Computed values

gallium phosphide, P-site S, 1 in every 16 substituted; PBEsol; lattice constant a: 5.440 Å; mean distance from the doped site to its 4 nearest neighbours: 2.434 Å; change in volume per atom: 0.282 %
Hf2CuAl3 [Cm]; PBE (remark: doubtful: it includes the strain energy of another functional's geometry); energy of formation: -0.4 eV per atom
WSi3C4 [#156], (11-20) face, t_film = 4.7 Å; PBE; density of states within about 0.2 eV of the Fermi level: 0.236 states/eV per atom
AlGa2N3 [#36], Al-site Hg, 1 in every 4 substituted; PBEsol (remark: doubtful: the moment doesn't fit the electron count, so bands are partly filled on this k-mesh); net spin moment of the cell: 0.526 μB; largest spin moment on one atom: 0.120 μB
w-boron nitride [#186], (11-20) face, t_film = 10.2 Å; revPBE (remark: doubtful: it includes the strain energy of another functional's geometry); surface energy: 2.0 J/m²
HfSi5N8 [#82], neutral N monovacancy (next to 3 Si), calculated in a cell of 28 atoms; revTPSS; net spin moment of the cell: 1.001 μB; largest spin moment on one atom: 0.189 μB
Sn2Si3Ge5 [#8], neutral Si monovacancy (site 1 of 2), 30-atom supercell, referenced to the pure elements; PET-OMAD-S (machine-learned potential); defect formation energy: 2.1 eV
yttrium(III) selenide [#166], ultrathin sheet, layer count 1; HSE03; computed band gap: 2.6 eV